Simulation summary

Y₆Si₂SbTe₃ (C2/m) by r2SCAN+rVV10 (remark: metallic, and in good metals electrons carry most of the heat) -> Pugh's ratio B/G 1.54, longitudinal speed of sound 4.78 km s⁻¹, transverse sound velocity 2.82 km s⁻¹, average sound velocity 3.13 km s⁻¹, Debye temperature θD 307 K, minimal lattice thermal conductivity (k_min) 0.63 W/mK
ZnP₃ (Pmmn) by DFT-r2SCAN (remark: metallic, and in good metals electrons carry most of the heat) -> Pugh's ratio B/G 1.37, longitudinal speed of sound 6.63 km s⁻¹, transverse sound velocity 4.03 km s⁻¹, average sound velocity 4.45 km s⁻¹, Debye temperature θD 501 K, minimal lattice thermal conductivity (k_min) 1.2 W/mK
LaAuS2 (Pnnm) by r2SCAN+rVV10 -> Pugh's ratio B/G 2.90, longitudinal speed of sound 3.49 km s⁻¹, transverse sound velocity 1.69 km s⁻¹, average sound velocity 1.90 km s⁻¹, Debye temperature θD 193 K, minimal lattice thermal conductivity (k_min) 0.44 W/mK
Ca3Ga4O9 (Cmm2) by DFT-r2SCAN -> Pugh's ratio B/G 2.36, longitudinal speed of sound 6.19 km s⁻¹, transverse sound velocity 3.22 km s⁻¹, average sound velocity 3.60 km s⁻¹, Debye temperature θD 452 K, minimal lattice thermal conductivity (k_min) 1.3 W/mK
MgFeSnF₆ (C2) by r2SCAN+U -> Pugh's ratio B/G 2.81, longitudinal speed of sound 4.71 km s⁻¹, transverse sound velocity 2.31 km s⁻¹, average sound velocity 2.60 km s⁻¹, Debye temperature θD 320 K, minimal lattice thermal conductivity (k_min) 0.89 W/mK
Bi₂AsS₂ (C2/m) by r2SCAN+rVV10 -> Pugh's ratio B/G 1.69, longitudinal speed of sound 3.09 km s⁻¹, transverse sound velocity 1.78 km s⁻¹, average sound velocity 1.97 km s⁻¹, Debye temperature θD 199 K, minimal lattice thermal conductivity (k_min) 0.42 W/mK
cubic lanthanum aluminium oxide by DFT-r2SCAN -> Pugh's ratio B/G 1.48, longitudinal speed of sound 7.86 km s⁻¹, transverse sound velocity 4.69 km s⁻¹, average sound velocity 5.19 km s⁻¹, Debye temperature θD 698 K, minimal lattice thermal conductivity (k_min) 2.0 W/mK
Rh₄ZnIn₃ (P4/mmm) by DFT-r2SCAN (remark: metallic, and in good metals electrons carry most of the heat) -> Pugh's ratio B/G 2.27, longitudinal speed of sound 5.09 km s⁻¹, transverse sound velocity 2.68 km s⁻¹, average sound velocity 3.00 km s⁻¹, Debye temperature θD 357 K, minimal lattice thermal conductivity (k_min) 0.93 W/mK
CdI2-type magnesium diiodide by r2SCAN+rVV10 -> Pugh's ratio B/G 1.71, longitudinal speed of sound 2.67 km s⁻¹, transverse sound velocity 1.53 km s⁻¹, average sound velocity 1.70 km s⁻¹, Debye temperature θD 156 K, minimal lattice thermal conductivity (k_min) 0.30 W/mK
BiGeTeO6 (P-31c) by DFT-r2SCAN -> Pugh's ratio B/G 2.43, longitudinal speed of sound 5.64 km s⁻¹, transverse sound velocity 2.91 km s⁻¹, average sound velocity 3.26 km s⁻¹, Debye temperature θD 410 K, minimal lattice thermal conductivity (k_min) 1.1 W/mK
LaIrAl₄ (Pmma) by DFT-r2SCAN (remark: metallic, and in good metals electrons carry most of the heat) -> Pugh's ratio B/G 1.58, longitudinal speed of sound 5.39 km s⁻¹, transverse sound velocity 3.16 km s⁻¹, average sound velocity 3.51 km s⁻¹, Debye temperature θD 390 K, minimal lattice thermal conductivity (k_min) 0.91 W/mK
TaFe₂ (Fd3̄m) by DFT-r2SCAN (remark: metallic, and in good metals electrons carry most of the heat) -> Pugh's ratio B/G 1.98, longitudinal speed of sound 5.27 km s⁻¹, transverse sound velocity 2.90 km s⁻¹, average sound velocity 3.23 km s⁻¹, Debye temperature θD 405 K, minimal lattice thermal conductivity (k_min) 1.1 W/mK
Y₄Co₃Cu (Pmm2) by DFT-r2SCAN (remark: metallic, and in good metals electrons carry most of the heat) -> Pugh's ratio B/G 2.73, longitudinal speed of sound 4.15 km s⁻¹, transverse sound velocity 2.06 km s⁻¹, average sound velocity 2.31 km s⁻¹, Debye temperature θD 249 K, minimal lattice thermal conductivity (k_min) 0.60 W/mK
CaSc₂Ni₉ (R3̄m) by DFT-r2SCAN (remark: metallic, and in good metals electrons carry most of the heat) -> Pugh's ratio B/G 2.25, longitudinal speed of sound 5.92 km s⁻¹, transverse sound velocity 3.13 km s⁻¹, average sound velocity 3.50 km s⁻¹, Debye temperature θD 440 K, minimal lattice thermal conductivity (k_min) 1.2 W/mK
Zr₅Zn₄In (P4/mmm) by DFT-r2SCAN (remark: metallic, and in good metals electrons carry most of the heat) -> Pugh's ratio B/G 2.63, longitudinal speed of sound 4.79 km s⁻¹, transverse sound velocity 2.41 km s⁻¹, average sound velocity 2.70 km s⁻¹, Debye temperature θD 301 K, minimal lattice thermal conductivity (k_min) 0.75 W/mK
WMnP (Pnma) by DFT-r2SCAN (remark: metallic, and in good metals electrons carry most of the heat) -> Pugh's ratio B/G 2.00, longitudinal speed of sound 5.59 km s⁻¹, transverse sound velocity 3.06 km s⁻¹, average sound velocity 3.41 km s⁻¹, Debye temperature θD 437 K, minimal lattice thermal conductivity (k_min) 1.2 W/mK
AuVS₂ (R3̄m) by DFT-r2SCAN -> Pugh's ratio B/G 2.47, longitudinal speed of sound 4.14 km s⁻¹, transverse sound velocity 2.12 km s⁻¹, average sound velocity 2.38 km s⁻¹, Debye temperature θD 266 K, minimal lattice thermal conductivity (k_min) 0.66 W/mK
Mg₂Cu (I4/mcm) by DFT-r2SCAN (remark: metallic, and in good metals electrons carry most of the heat) -> Pugh's ratio B/G 2.23, longitudinal speed of sound 5.26 km s⁻¹, transverse sound velocity 2.79 km s⁻¹, average sound velocity 3.11 km s⁻¹, Debye temperature θD 355 K, minimal lattice thermal conductivity (k_min) 0.88 W/mK
La₅Pd (Cmmm) by DFT-r2SCAN (remark: metallic, and in good metals electrons carry most of the heat) -> Pugh's ratio B/G 2.04, longitudinal speed of sound 2.70 km s⁻¹, transverse sound velocity 1.47 km s⁻¹, average sound velocity 1.64 km s⁻¹, Debye temperature θD 152 K, minimal lattice thermal conductivity (k_min) 0.30 W/mK
Ba₅Mg₂Zn (Pbam) by DFT-r2SCAN (remark: metallic, and in good metals electrons carry most of the heat) -> Pugh's ratio B/G 1.71, longitudinal speed of sound 2.56 km s⁻¹, transverse sound velocity 1.47 km s⁻¹, average sound velocity 1.63 km s⁻¹, Debye temperature θD 137 K, minimal lattice thermal conductivity (k_min) 0.24 W/mK
Ti₆In₂O (Fm3̄m) by DFT-r2SCAN -> Pugh's ratio B/G 2.31, longitudinal speed of sound 5.91 km s⁻¹, transverse sound velocity 3.10 km s⁻¹, average sound velocity 3.46 km s⁻¹, Debye temperature θD 409 K, minimal lattice thermal conductivity (k_min) 1.1 W/mK
Sr₁₂Fe₈O₂₇ (P1̄) by r2SCAN+U (remark: metallic, and in good metals electrons carry most of the heat) -> Pugh's ratio B/G 1.76, longitudinal speed of sound 6.62 km s⁻¹, transverse sound velocity 3.76 km s⁻¹, average sound velocity 4.18 km s⁻¹, Debye temperature θD 532 K, minimal lattice thermal conductivity (k_min) 1.4 W/mK
C₁₂H₁₃NO₂ (P2₁) by r2SCAN+rVV10 -> Pugh's ratio B/G 1.94, longitudinal speed of sound 3.54 km s⁻¹, transverse sound velocity 1.96 km s⁻¹, average sound velocity 2.18 km s⁻¹, Debye temperature θD 313 K, minimal lattice thermal conductivity (k_min) 0.96 W/mK
BaPdS₂ (Cmcm) by r2SCAN+rVV10 -> Pugh's ratio B/G 2.19, longitudinal speed of sound 3.94 km s⁻¹, transverse sound velocity 2.10 km s⁻¹, average sound velocity 2.34 km s⁻¹, Debye temperature θD 238 K, minimal lattice thermal conductivity (k_min) 0.53 W/mK